Simulation summary

According to r2SCAN+D3(BJ), VWS3Se (Imm2) has a density of states within about 0.4 eV of the Fermi level of 0.135 states/eV per atom, a spin polarisation near the Fermi level of -54.15 % and a largest spin moment on one atom of 1.013 μB.
According to DFT-PBEsol, NiCeAs (P-6m2) has a largest spin moment on one atom of 0.489 μB, a density of states within about 0.4 eV of the Fermi level of 2.684 states/eV per atom and a spin polarisation near the Fermi level of 41.59 %.
At the r2SCAN+rVV10 level, BiScSb2Se6 (Cm) (remark: doubtful: it includes the strain energy of another functional's geometry) shows a formation energy of -0.7 eV/atom.
At the DFT-PBEsol level, a neutral La self-interstitial (La_i) in AgNiLa2 (P21/m) (32-atom supercell) shows a density of states within about 0.4 eV of the Fermi level of 0.911 states/eV per atom.
At the DFT-PBEsol level, Ru substituting for Zn in chalcopyrite ZnSiP2 (I-42d) (10% Ru) shows a net spin moment of the cell of 1.998 μB and a largest spin moment on one atom of 0.658 μB.
At the HSE06+D3(BJ) level, Se at the Te position (Se_Te) (5-fold site) in CoTaTe2 (P21/c) (site fraction 1/16) shows a density of states within about 0.4 eV of the Fermi level of 0.191 states/eV per atom.
According to r2SCAN+D3(BJ), Cu substituting for Si in 2H-SiC (P63mc) (1 in 36) (remark: doubtful) has a net spin moment of the cell of 3 μB.
According to PBEsol+DMFT, CrPO5 (P4/n) has a largest lasting moment of a d shell in the paramagnet of 1.040 μB and a largest instantaneous moment of a d shell of 1.808 μB.
At the DFT (r2SCAN) level, Sr2CrReO6 (Fm-3m) (remark: doubtful) shows a density of states within about 0.4 eV of the Fermi level of 0.225 states/eV per atom, a spin polarisation near the Fermi level of -98.83 % and a largest spin moment on one atom of 2.536 μB.
According to r2SCAN+rVV10, P at the S position (P_S) (site 2 of 2) in ordered MoS0.5Se0.25Te1.25 (P3m1) (site fraction 1/6) has a substitution energy of 1.3 eV.
At the DFT (r2SCAN) level, W3P2N (P-62c) (remark: doubtful: the cell and its end members may not have kept one structure) shows an energy of mixing from WN and WP in the P-6m2 structure of 245.4 meV/atom.
At the OFR2 level, the neutral Zr vacancy (V_Zr) (14-fold site) in FeZr2Sc (P4mm) (32-atom supercell) shows a density of states within about 0.4 eV of the Fermi level of 0.992 states/eV per atom.
At the DFT (r2SCAN) level, the neutral H interstitial (H_i) in ordered Mg0.4Cd0.6S0.6Te0.4 (Cm) (30-atom supercell) shows a largest shift of a host atom of 0.461 Å.
At the r2SCAN+rVV10 level, Co substituting for Mn in Rb2NaMnF6 (I4/mmm) (1 in 4) (remark: doubtful: the moment doesn't fit the electron count, so bands are partly filled on this k-mesh) shows a net spin moment of the cell of 15.19 μB and a largest spin moment on one atom of 3.342 μB.
According to DFT (r2SCAN), Nb5Ta8 (P-1) has a formation energy of 0.0 eV/atom.
At the PBEsol+DMFT level, CoMn7 (Fm-3m) shows a largest lasting moment of a d shell in the paramagnet of 0.636 μB and a largest instantaneous moment of a d shell of 2.105 μB.